Simulation summary

r²SCAN+D3(BJ)-ATM+SOC gives the (10-10) surface plane of hexagonal TiIrPt in P63/mmc, no. 194 (11.3 Å thick) a density of states within about 0.2 eV of the Fermi level of 0.574 states/eV per atom.
DFT-PBEsol gives tetragonal SnPb2CdS4 in P4/mmm, no. 123 an energy of formation of -0.48 eV per atom.